DFT results

A neutral Co vacancy (site 4 of 4) in Mg3NbCo8 in P3m1 (36-atom cell, from the pure elements) was studied in GGA-PBEsol, where its E_form equals 1.75 eV. Within r2SCAN meta-GGA, a neutral O-site vacancy (site 6 of 6) in AlInMg3O6 in R3m, No. 160 (33-atom supercell, elemental reference states) is found to have an E_form of 5.19 eV. Within DFT-LDA, a neutral Se vacancy (4-fold site) in BaBiSe3 in P-1 (30-atom cell, from the pure elements) (remark: doubtful: it includes the strain energy of another functional's geometry) is found to have an E_form of 0.75 eV. A neutral Ag-site vacancy in Ag2Bi2Cs3Rb in Pm, No. 6 (32-atom supercell, elemental reference states) was studied in PET-OMat-S (machine-learned potential), where its E_form equals 0.60 eV. Within HSE06 hybrid DFT, a neutral Si vacancy (site 3 of 4) in TiNi3Si4 in Pm (32-atom cell, from the pure elements) (remark: doubtful: it includes the strain energy of another functional's geometry) is found to have an E_form of 2.09 eV. Neutral antisite Al on the Tl sublattice in AlI4Tl in P2_1/c, No. 14 (24-atom supercell, elemental reference states) was studied in GGA-PBEsol, where its E_form equals 1.53 eV. Within rVV10, a neutral Sr-site vacancy in C2N4SrZn in P2_1/m, No. 11 (32-atom supercell, elemental reference states) (remark: doubtful: it includes the strain energy of another functional's geometry) is found to have an E_form of 7.84 eV. Within AM05, a neutral B interstitial defect in Ba3LiO9Ta2 in P-3m1, No. 164 (30-atom supercell, elemental reference states) (remark: doubtful: it includes the strain energy of another functional's geometry) is found to have an E_form of -3.93 eV.